Calculated properties

* bare, unpassivated (110) RuAl, Zr atom (bonded to 4 Cl, and to Ru of the surface) of intact adsorbed ZrCl4, areal coverage of 1.00 per square nanometer: r2SCAN ΔSCF on r2SCAN+rVV10 geometries (remark: its lab check passed, but had no case like this; its calibration, in a metal, may not carry over; less sure for a transition metal in a compound) zirconium 3d5/2 electron binding energy below the Fermi level after calibration against a single experimental peak 180.20 eV
* cubic perovskite strontium titanate, W dopant on a Sr site: DD-RSH-CAM (remark: spin-orbit coupling matters here, and is left out; less sure for a partly filled d or f shell) ε(4+/2+) − Ev 3.20 eV, Ec − ε(4+/2+) 1.07 eV
* solution-phase reaction H2O2 + GeH2(SiH3)2 → GeH2(OOH)(SiH3) + SiH4 (solvent: water), solutes in molecular (undissociated) form, 1 M in pure water, implicit solvation only: r2SCAN-D4/SMD//B3LYP-D4 (remark: checked against only a few measurements) free-energy change ΔG from reactants to products at 25 °C 5.2 kJ mol⁻¹
* a-Ga-Zn-O (cation ratio Ga:Zn = 1:1), O atom (of a hydroxyl; neighbours Ga at 1.87 Å (which has 4 O), Ga at 2.06 Å (5 O); H at 0.972 Å; 0.97 Å from the defect) at interstitial H (charge +1; as a hydroxyl; nearest metals Ga at 2.4 Å, Ga at 2.4 Å, Ga at 2.9 Å, Ga at 3.1 Å and Ga at 3.7 Å): HSE06 on r2SCAN geometries (remark: such values missed their lab check; a learned potential made the glass) ¹⁷O quadrupolar coupling constant C_Q 7.39 MHz, EFG asymmetry parameter η 0.67
* aqueous cleavage of the Si-N bond of Si(OH)3-NH2 (a cluster model of silicon nitride) by acetic acid, microsolvated by 3 extra waters, 1 mol/L etchant, associative route: LC-ωPBE-D3(BJ)/SMD//B3LYP-D4 (remark: this method missed its lab check; ωB97M-V's Si-N barriers are far below those from measured etch rates) maximum Gibbs energy rise from the reactants or any minimum to a later transition state at 25 °C 33.4 kJ mol⁻¹, log₁₀(k_TST/s⁻¹) per bond (25 °C, [etchant] = 1 M) 6.9
* 4H-silicon carbide (P63mc), Ni interstitial, 4H polytype, charge +2, spin 1, about C3v symmetry, nucleus: Si with 4 C at 1.87 to 1.93 Å, 3.78 Å from the atom with the most spin, mean of 3 alike: r2SCAN on HSE06 geometries (remark: the isotropic part lacks core polarization) ²⁹Si isotropic hf coupling (Axx + Ayy + Azz)/3 -5.24 MHz, ²⁹Si anisotropic HFCC A_aniso (A∥ = A_iso + 2A_aniso) -1.04 MHz
* InGaZnO4 in the amorphous phase, Ga atom (bonded to 5 O; 3.54 Å from the defect) at an O vacancy holding one H (charge -1; as H on metal; the missing O was bonded to 2 In, 1 Ga and 1 Zn; nearest metals In at 2.1 Å, Ga at 2.1 Å, Zn at 2.2 Å, In at 2.3 Å and Zn at 3.3 Å): r2SCAN (remark: not checked against measurements; a learned potential made the glass; it may ionize in a larger cell; metals trap two of the electrons, and in HSE06 such forms are almost never as stable as charge +1; without the cell's charged background, about 0.2 eV higher per unit of positive charge; with the core hole its sign may differ) initial-state Ga 1s core-level binding energy shift relative to the Ga average in the defect-free film -0.34 eV, initial-state Ga 1s core-level binding energy shift relative to the same atom in the defect-free structure -0.01 eV
* gallium antimonide (F-43m), C substituting for Sb at the (110) antiphase boundary, defect charge of -1: r2SCAN (VASP) (remark: not checked against measurements) E_seg at the site nearest the fault plane, negative for binding 0.201 eV, ΔE_seg (most favorable site near the fault, negative = segregation favored) -0.006 eV
* amorphous Al2O3 with 7.2 OH per nm², reaction O-H* + SiH4 → O-SiH3* + H2, 1.11 nm² cell, gas at 10 Pa: transition-state theory on HSE06-D3(BJ)//r2SCAN+rVV10 (remark: r2SCAN+rVV10 missed its lab check on sticking probabilities; a higher saddle may lie on the way; an unconfirmed saddle; an upper limit; from a constrained structure, not a true saddle; includes a surface proton's move; one patch of a glass that a learned potential made; other bonds change too; the slab has a lower form) log10 of the net turnover frequency in s⁻¹ at 150 °C, neglecting competing reactions -3.0, log10 of the net turnover frequency in s⁻¹ at 250 °C, neglecting competing reactions -2.2, log10 of the net turnover frequency in s⁻¹ at 350 °C, neglecting competing reactions -1.6, log10 of the net turnover frequency in s⁻¹ at 450 °C, neglecting competing reactions -1.2
* gas-phase silylation Rh(acac)(cod) + Si2H6 → Rh(SiH3)(cod) + SiH3OC(CH3)(CHC(CH3)(O)), acac: acetylacetonate, cod: 1,5-cyclooctadiene: PBE0-D3(BJ)//ωB97X-D3(BJ) (remark: not checked against measurements) heat of reaction ΔH at 298 K 105.7 kJ mol⁻¹
* an isolated pair of neutral Zr and Os atoms, lowest electronic state found, head-on collision, by centre-of-mass energy: scalar-relativistic CCSD(T) (remark: not checked against measurements; lacks spin-orbit coupling, which matters here; less sure, as one determinant describes the pair poorly) r_min at 10 eV 1.512 Å, r_min at 30 eV 1.367 Å
* gaseous RhOBr2⁺, triplet, cation of: dibromooxorhodium: r2SCAN-D4//ωB97X-D3(BJ) Eel(quintet) − Eel(triplet) 1.73 eV
* amorphous gallium zinc oxide (1:5 Ga:Zn) with one O replaced by N, O site with Zn nearest neighbors at 1.85, 1.94, 2.02 and 2.44 Å before doping, EC − EF = 0, energies referred to ½N2 and ½O2: r2SCAN (remark: a learned potential made the glass; not checked against measurements, and a related check on crystals missed; a single hole may be bound too weakly; one site in one model; includes a lasting rearrangement of the glass) formation energy in charge state 0 4.01 eV
* amorphous MoO3, OH coverage 4.1 nm⁻² (native MoOx model), reaction OH* + BuPO3H2 → O2P(OH)Bu* + H2O (BuPO3H2 = butylphosphonic acid), at a gas pressure of 10 Pa, in a 1.46 nm² simulation cell: transition-state theory on ωB97M-V//r2SCAN+rVV10 (remark: r2SCAN+rVV10 missed its lab check on sticking probabilities; a higher saddle may lie on the way; no saddle was found; one patch of a glass that a learned potential made; the path is probably at a poor site) base-10 logarithm of the reactive sticking coefficient, 250 °C -1.3
* zinc-blende Ge0.5Si0.5, Cr dopant on a Ge site, ordered structure, neutral charge state, 2 unpaired electrons: PBEsol (partly with r2SCAN force constants) + T-matrix and Boltzmann transport (remark: the same calculation in r2SCAN missed its lab check; leaves out scattering by the defect's spin or reorientation; from a small supercell, whose images affect the defect strongly; the real, disordered material conducts heat much less well) κ_lat(300 K) at a defect concentration of 1×10¹⁷ cm⁻³ 109 W m⁻¹ K⁻¹, κL at 300 K with 1 × 10¹⁸ defects/cm³ 106 W m⁻¹ K⁻¹, lattice thermal conductivity κl (300 K, 1e19 defects/cm³) 89.3 W m⁻¹ K⁻¹, κ_latt(300 K) at a defect concentration of 1×10²⁰ cm⁻³ 47.9 W m⁻¹ K⁻¹, κ_lat(300 K) at a defect concentration of 1×10²¹ cm⁻³ 18.5 W m⁻¹ K⁻¹
* amorphous Ta2O5 with 4.7 OH per 100 Å² of surface, reaction O-H* + Mo(NMe2)4 → O-Mo(NMe2)3* + HNMe2 (with further changes of bonds; Mo(NMe2)4 = tetrakis(dimethylamido)molybdenum), 1.27 nm² periodic slab model: optB88-vdW//r2SCAN+rVV10 (remark: r2SCAN+rVV10 missed its lab check on barriers; a spin crossing wasn't calculated; its electronic state is in doubt; one patch of a glass that a learned potential made; the path was followed in a higher electronic state; the slab has a lower form) activation barrier relative to the adsorbed state 0.95 eV, transition-state energy referenced to the reactants at infinite separation -0.83 eV